DFT results

hafnium niobium carbide (Hf2NbC3) (space group No. 164); r2SCAN; hafnium phonon band centre: 159 cm⁻¹; niobium phonon band centre: 194 cm⁻¹; carbon phonon band centre: 568 cm⁻¹
americium(III) oxybromide (space group No. 129); r2SCAN+rVV10; americium phonon band centre: 98 cm⁻¹; oxygen phonon band centre: 371 cm⁻¹; bromine phonon band centre: 104 cm⁻¹
Sr2LaCoMnO7 (space group No. 8); r2SCAN+U; strontium phonon band centre: 145 cm⁻¹; lanthanum phonon band centre: 131 cm⁻¹; cobalt phonon band centre: 292 cm⁻¹; manganese phonon band centre: 303 cm⁻¹; oxygen phonon band centre: 344 cm⁻¹
K3SbSeS3 (space group No. 161); r2SCAN+rVV10; potassium phonon band centre: 111 cm⁻¹; antimony phonon band centre: 160 cm⁻¹; selenium phonon band centre: 118 cm⁻¹; sulfur phonon band centre: 207 cm⁻¹
UO2(O2)·4H2O (space group C2/c); r2SCAN+rVV10; uranium phonon band centre: 148 cm⁻¹; oxygen phonon band centre: 411 cm⁻¹; hydrogen phonon band centre: 1673 cm⁻¹
Nd3CuGeS7 (space group No. 173); r2SCAN; neodymium phonon band centre: 108 cm⁻¹; copper phonon band centre: 141 cm⁻¹; germanium phonon band centre: 215 cm⁻¹; sulfur phonon band centre: 246 cm⁻¹
AgAlGeO4 (space group I-4); r2SCAN; silver phonon band centre: 77 cm⁻¹; aluminum phonon band centre: 472 cm⁻¹; germanium phonon band centre: 296 cm⁻¹; oxygen phonon band centre: 478 cm⁻¹
sodium platinum oxide (Na2PtO3) (space group No. 70); r2SCAN; sodium phonon band centre: 236 cm⁻¹; platinum phonon band centre: 192 cm⁻¹; oxygen phonon band centre: 461 cm⁻¹
C12H24Cl2CuMn2N4O8 (space group No. 2); r2SCAN+rVV10; nitrogen phonon band centre: 665 cm⁻¹; hydrogen phonon band centre: 1718 cm⁻¹; copper phonon band centre: 189 cm⁻¹; manganese phonon band centre: 191 cm⁻¹; carbon phonon band centre: 877 cm⁻¹; oxygen phonon band centre: 486 cm⁻¹
Bi2GeSe4 (space group No. 160); r2SCAN+rVV10; bismuth phonon band centre: 76 cm⁻¹; germanium phonon band centre: 117 cm⁻¹; selenium phonon band centre: 121 cm⁻¹
strontium lanthanum silver sulfide (SrLaAgS3) (space group No. 62); r2SCAN+rVV10; silver phonon band centre: 93 cm⁻¹; strontium phonon band centre: 102 cm⁻¹; lanthanum phonon band centre: 112 cm⁻¹; sulfur phonon band centre: 215 cm⁻¹
Mg2Ge2As3P (space group C2); r2SCAN; magnesium phonon band centre: 244 cm⁻¹; germanium phonon band centre: 189 cm⁻¹; arsenic phonon band centre: 166 cm⁻¹; phosphorus phonon band centre: 281 cm⁻¹
Cs2CaH4 (space group I4/mmm); r2SCAN; cesium phonon band centre: 54 cm⁻¹; calcium phonon band centre: 166 cm⁻¹; hydrogen phonon band centre: 677 cm⁻¹
C1b MnPtSb; r2SCAN; manganese phonon band centre: 169 cm⁻¹; platinum phonon band centre: 104 cm⁻¹; antimony phonon band centre: 141 cm⁻¹
copper tantalum niobium telluride (Cu6TaNbTe8) (space group No. 115); r2SCAN+rVV10; copper phonon band centre: 139 cm⁻¹; tantalum phonon band centre: 146 cm⁻¹; niobium phonon band centre: 210 cm⁻¹; tellurium phonon band centre: 122 cm⁻¹
Fe2V(PO4)3 (space group No. 15); r2SCAN+U; iron phonon band centre: 260 cm⁻¹; vanadium phonon band centre: 260 cm⁻¹; phosphorus phonon band centre: 640 cm⁻¹; oxygen phonon band centre: 510 cm⁻¹
Ga2(SeO3)3 (space group P63/m); r2SCAN; gallium phonon band centre: 226 cm⁻¹; selenium phonon band centre: 253 cm⁻¹; oxygen phonon band centre: 462 cm⁻¹
HgTe (space group F-43m); r2SCAN+rVV10; ⟨ωph⟩: 83 cm⁻¹; Debye characteristic temperature from the first moment of the phonon spectrum: 160 K; width of the largest phonon bandgap: 16 cm⁻¹; ZPE: 15.5 meV per atom; specific heat cv at 298 K: 0.149 J/(g K); vs measured: Debye temperature 147.5 K
caesium tribromide (space group No. 62); r2SCAN+rVV10; cesium phonon band centre: 55 cm⁻¹; bromine phonon band centre: 92 cm⁻¹
trigonal V6C5; r2SCAN; vanadium phonon band centre: 300 cm⁻¹; carbon phonon band centre: 641 cm⁻¹
ErCoO3 (space group Pnma); r2SCAN+U; erbium phonon band centre: 142 cm⁻¹; cobalt phonon band centre: 332 cm⁻¹; oxygen phonon band centre: 480 cm⁻¹
Mo-Al compound Mo3Al8 (space group No. 12); r2SCAN; ⟨ωph⟩: 274 cm⁻¹; Debye characteristic temperature from the first moment of the phonon spectrum: 525 K; width of the largest phonon bandgap: 0 cm⁻¹; ZPE: 50.9 meV per atom; specific heat cv at 298 K: 0.467 J/(g K)
SrSe2O5 (space group P-1); r2SCAN; strontium phonon band centre: 132 cm⁻¹; selenium phonon band centre: 246 cm⁻¹; oxygen phonon band centre: 411 cm⁻¹
silver cadmium aluminum oxide (AgCd2AlO4) (space group No. 121); r2SCAN; ⟨ωph⟩: 310 cm⁻¹; Debye characteristic temperature from the first moment of the phonon spectrum: 595 K; width of the largest phonon bandgap: 171 cm⁻¹; ZPE: 57.7 meV per atom; specific heat cv at 298 K: 0.375 J/(g K)